| Formula | Symmetry | Case | Functional | Result |
|---|---|---|---|---|
| tetragonal Ni<sub>12</sub>MnFe<sub>3</sub> | #123 | - | optB88-vdW | density of states N(E) averaged over approximately E<sub>F</sub> ± 0.4 eV 0.895 states/eV per atom; spin polarization ratio near the Fermi energy -41.98 %; max. atomic spin moment m<sub>s</sub> 3.278 μ_B |
| trigonal Al<sub>3</sub>Ga<sub>3</sub>N<sub>4</sub>P<sub>2</sub> | #156 | - | SCAN | density of states N(E) averaged over approximately E<sub>F</sub> ± 0.4 eV 0.038 states/eV per atom |
| orthorhombic Ni<sub>4</sub>Zr<sub>2</sub>HfGe<sub>4</sub> | #71 | - | vdW-DF2 | density of states N(E) averaged over approximately E<sub>F</sub> ± 0.4 eV 0.445 states/eV per atom |
| monoclinic ordered PtSe<sub>1.8</sub>Te<sub>0.2</sub> | #8 | [001] axis strained uniaxially by -1.2% | GAM | density of states N(E) averaged over approximately E<sub>F</sub> ± 0.4 eV 0.293 states/eV per atom |
| trigonal CaBa<sub>3</sub>Ge<sub>2</sub>O<sub>9</sub> | #164 | - | r²SCAN | density of states N(E) averaged over approximately E<sub>F</sub> ± 0.4 eV 0.717 states/eV per atom |
| In6AlAs2Bi5 | Cm | - | PBEsol | density of states N(E) averaged over approximately E<sub>F</sub> ± 0.4 eV 0.096 states/eV per atom |
| Hf3Ti5C4S2O2 | Pm | - | PBEsol | density of states N(E) averaged over approximately E<sub>F</sub> ± 0.4 eV 0.383 states/eV per atom |
| monoclinic AuZnPd<sub>2</sub>Pt<sub>4</sub>Mg<sub>8</sub> | #10 | - | PBEsol | density of states N(E) averaged over approximately E<sub>F</sub> ± 0.4 eV 0.345 states/eV per atom |
| orthorhombic InB<sub>6</sub>N<sub>4</sub>As<sub>3</sub> | #44 | ε<sub>biax</sub> = -1.6% in the (010) plane | GFN1-xTB (tight binding) | density of states N(E) averaged over approximately E<sub>F</sub> ± 0.4 eV 0.069 states/eV per atom |
| monoclinic NiMnPd<sub>6</sub>S<sub>8</sub> | #10 | [100] axis strained uniaxially by -0.5% | BEEF-vdW | density of states N(E) averaged over approximately E<sub>F</sub> ± 0.4 eV 0.296 states/eV per atom; spin polarization ratio near the Fermi energy -20.15 %; max. atomic spin moment m<sub>s</sub> 3.727 μ_B |
| LiNaBi2Te4 | Cmmm | - | SOGGA | density of states N(E) averaged over approximately E<sub>F</sub> ± 0.4 eV 0.491 states/eV per atom |
| Ir2Bi5O12 | C2/m | - | LDA | density of states N(E) averaged over approximately E<sub>F</sub> ± 0.4 eV 0.324 states/eV per atom |